First-principles data

Mg6Ga5Sn (space group Cmmm)
functional: r2SCAN
absorption of a small sphere in water (400 to 700 nm): 8.7 μm²/μm³
absorption of a small sphere in water (700 to 1350 nm): 2.7 μm²/μm³

Ni3Pd2AuSe8 (space group R3m)
functional: r2SCAN
electrons per atom (filled shells, Se 4p): 4.4
band centre from the Fermi level (filled shells, Se 4p): -3.98 eV